DFT results

According to r2SCAN+rVV10, the reaction Ga-N-H* + Ti(NMe2)4 → Ga-N-Ti(NMe2)3* + HNMe2 (next cycle's ligand exchange; following N-H* + GaMe3 → N-GaMe2* + CH4 and then N-GaMe2* + NH3 → N-GaMe(NH2)* + CH4 and then N-GaMe(NH2)* + NH3 → N-Ga(NH2)2* + CH4; the grafted Ga is bonded to one N and one NH2 of the surface) on β-phase Si3N4(0001) at coverages of 6.0 NH2 nm⁻² and 6.0 NH nm⁻² (in-plane supercell area of 1.50 nm²) (remark: charges from the smooth valence density) has a transition-state Bader charge of the reacting titanium atom of 2.13 e.